First-principles data

diamond cubic Si (Fd-3m, cubic), Sb(Si)–C(Si) center, total spin moment of 1 μB in the 0 charge state and 0 μB in the -1 charge state by DD-r2SCAN (remark: such values missed their lab check) → vertical photoionization energy (electron release from charge -1) 0.24 eV, vertical emission energy if radiative (hole capture at charge -1) 0.90 eV
GaP (F-43m, cubic), Si_P at the perfect screw dislocation, Burgers vector 1/2⟨110⟩, line along ⟨110⟩, core structure: glide set, reconstructed with a double period, one defect per 15.4 Å of line by r²SCAN → distance from Si to its nearest atom (at the core, charge -1) 2.34 Å, Löwdin charge of Si (at the core, charge -1) 0.06 e, distance of its best site from the core's centre (charge -1) 0.6 Å, excess Voronoi volume of its best site in the clean core (charge -1) 1.3 %
bare Ta(110) surface, surface Ta atom (bonded to 10 Ta, and to Cl of the adsorbate; 0.1 Å above the adsorbate-free surface's top heavy atom; one of 6 alike) beside reacted SiCl4 (split into ClSi (on Ta) and 3 × Cl (on Ta)), adsorbate coverage of 0.81 per nm² by RPBE ΔSCF on r2SCAN+rVV10 geometries (remark: its lab check passed, but had no case like this; other products may be lower) → core-level Ta 4f7/2 binding energy (from the Fermi level, calibrated to one measured line) 22.00 eV, core-level Ta 4f7/2 binding-energy shift (relative to the substrate's own line) 0.43 eV
gaseous MoCl, name: molybdenum monochloride by binary-encounter-Bethe (BEB) theory on G0W0 levels//ωB97X-D3(BJ) (remark: not checked against measurements) → peak total electron-impact ionization cross section 10.6 Å², electron energy at the peak of the ionization cross section 62 eV
diffusion of the pair of substitutional Ta and a vacancy on Ni sites along the Σ3 (111)[1-10] symmetric tilt grain boundary in CsCl-type NiAl by r²SCAN (remark: not checked against measurements; the defect's lowest form includes an antisite, and might come apart) → segregation energy from the same defect in bulk NiAl (negative if bound) -1.68 eV
bare GaN(10-10), F atom (bonded to Xe) of intact adsorbed XeF2, coverage 1.01 per nm² by PBEsol ΔSCF on r2SCAN+rVV10 geometries (remark: its lab check passed, but had no case like this; at best metastable, as a reacted form is lower; less sure, as electrons probably drifted into a level that the hole pulls down) → core-level F 1s binding energy (from the vacuum level of the adsorbate-free surface, calibrated to one measured line) 688.29 eV
amorphous In-Ga-Zn oxide (In:Ga:Zn = 1:3:6), O atom (bonded to 2 Ga and 1 Zn; 3.29 Å from the defect) at interstitial H (charge -1; as H on metal; nearest metals Ga at 1.6 Å, Ga at 2.0 Å, Ga at 2.9 Å, In at 3.0 Å and Zn at 3.3 Å) by r²SCAN (remark: such values missed their lab check; a learned potential made the glass; usually not the lowest form at this charge) → quadrupole coupling C_Q of ¹⁷O 5.55 MHz, field-gradient asymmetry η 0.45
θ-Al2O3 (C2/m), Si on Al's site next to a vacancy of O, charge 0, spin 1/2, on the Al site with 4 O at a mean 1.77 Å and the O site with 3 Al at a mean 1.79 Å, about C1 symmetry, nucleus: O with 3 Al at 1.75 to 1.88 Å, 1.87 Å from the atom with the most spin by PBEsol on HSE06 geometries → isotropic ¹⁷O hyperfine coupling a -48.3 MHz, axial ¹⁷O hyperfine coupling b (A∥ = a + 2b) -6.08 MHz, quadrupole coupling eQVzz/h of ¹⁷O 2.44 MHz, net spin on the atom (in its Voronoi cell) 0.052 electrons
interstitial O near the interface of Hf0.5Zr0.5O2/SiO2 on Si(001), 0.6 Å into the Si from interface 1, the upper (001) face of Si against SiO2, bonded to 2 Si at charge 0, bonded to 2 Si at charge -2 by TASK (remark: one site in one model; shallow levels aren't counted; its rebonding leaves an atom further out short of a bond; the defect moves or rebonds away from this site; its depth differs with its charge) → stable charge with the Fermi level at the VBM of Si 0.00 e, stable charge with the Fermi level at the CBM of Si -2 e
gaseous P(iPr)3⁺, doublet, cation of: triisopropylphosphine by ωB97X-D3(BJ) → P-C distance (center to ligand) 1.820 Å, smallest C-P-C angle 113 degrees, largest C-P-C angle 115 degrees
amorphous InGaZnO4, O atom (neighbours Ga at 1.81 Å (which has 3 O), Zn at 1.95 Å (4 O), In at 2.08 Å (6 O); 3.07 Å from the defect) at an O vacancy holding one H (charge 0; as H on metal; the missing O was bonded to 2 Ga and 1 Zn; nearest metals Ga at 1.7 Å, Ga at 1.8 Å, Zn at 2.0 Å, Zn at 3.8 Å and In at 3.8 Å) by LAK on r2SCAN geometries (remark: not checked against measurements; a learned potential made the glass; it may ionize in a larger cell; this form is never the stable one in HSE06) → isotropic ¹⁷O hyperfine coupling -31.3 MHz, principal ¹⁷O hyperfine value (smallest in size) -22.7 MHz, principal ¹⁷O hyperfine value (middle in size) -23.3 MHz, principal ¹⁷O hyperfine value (largest in size) -48.1 MHz
w-AlN, Ti(Al)–Si(Al) center, charge +1, spin 1/2, about C1 symmetry, nucleus: N with 3 Al at 1.87 to 1.88 Å and 1 Ti at 2.06 Å, 2.06 Å from the atom with the most spin by r2SCAN on HSE06 geometries (remark: in a test radical the isotropic part was over 25% off the all-electron value) → isotropic ¹⁴N hyperfine coupling a -1.42 MHz, axial ¹⁴N hyperfine coupling b (A∥ = a + 2b) 1.27 MHz
zinc-blende GaAs, Zn(Ga)–Ga(As) center, charge 0, spin 1/2, about Cs symmetry, nucleus: Ga with 4 As at 2.45 to 2.46 Å, 6.16 Å from the atom with the most spin, mean of 2 alike by r2SCAN on HSE06 geometries (remark: probably depends on the cell's size; the isotropic part lacks core polarization; in a test radical the isotropic part was over 25% off the all-electron value) → isotropic ⁶⁹Ga hyperfine coupling a 12.9 MHz, axial ⁶⁹Ga hyperfine coupling b (A∥ = a + 2b) 6.01 MHz
a-SiO2 (4.1 OH/nm²), band of the Si-O stretch of OH bonded to Si (the higher in wavenumber of 2 such; 2 modes per cell) at the reacting site after the step O-H* + SiMe3(NC4H8) → O-SiMe2(NC4H8)* + CH4, 1.5 nm² per periodic cell by rev-vdW-DF2 (remark: not checked against measurements; one small patch, and a learned potential made the glass; the product may have lower forms) → infrared intensity (per cell, field normal to the surface) 100 km/mol
bare Ru(0001), C atom (bonded to H and 2 C; one of 2 alike) of intact adsorbed aniline, coverage 0.99 per nm² by RPBE ΔSCF on r2SCAN+rVV10 geometries (remark: not checked against measurements) → core-level C 1s binding-energy shift (relative to C bonded to H and 2 C in gaseous aniline, C-C 1.39 Å, the higher in binding energy of 2 such, after adding the adsorbate-free surface's work function) -0.46 eV
GaSe multilayer of 4 layers with stacking sequence AbbA, CaaC, AccA, CaaC, anion positions in capital letters, lowest atomic plane first by r2SCAN+rVV10 (remark: not checked against measurements) → interlayer binding energy (per interface) 15.03 meV/Å², electrostatic potential step (vacuum above minus below) 16.5 mV, out-of-plane 2D polarization (positive upward) 0.146 pC/m